Simulation summary

strontium calcium aluminum oxide SrCa2Al4O9 in No. 155 | HSE | calculated band gap: 4.8 eV